Computed values

PtRhSbTe₃(001) surface in P2₁, no. 4, slab: large by RPBE => energy of adsorption of OH (GGA-RPBE) 0.91 eV, energy of adsorption of OOH (GGA-RPBE) 4.07 eV, E_ads(OH) − E_ads(OOH) (RPBE) -3.17 eV
NaTh₂Ga₂Ge₂N₂(0001) surface in P3̄m1, no. 164 by RPBE => energy of adsorption of OH (GGA-RPBE) -1.59 eV
Ti4AgGa7Al4 in Immm, (111) surface by RPBE => energy of adsorption of OH (GGA-RPBE) -0.80 eV
ScNi2Pt9CuZn3 in Pmmm, (101) surface, slab: large by RPBE => energy of adsorption of OH (GGA-RPBE) -0.45 eV
intermetallic Mn₉Cu₂Al₅(001) surface in P4mm, no. 99, slab: large by RPBE => energy of adsorption of OH (GGA-RPBE) -0.84 eV, energy of adsorption of NH₂ (GGA-RPBE) -0.60 eV, E_ads(OH) − E_ads(NH₂) (RPBE) -0.24 eV
thallium rhodium oxide TlRh₂O₄ in P2₁/m, no. 11, (001) face by RPBE (remark: relaxed again to a volume 8% larger than its try's) => energy of adsorption of OH (GGA-RPBE) 1.59 eV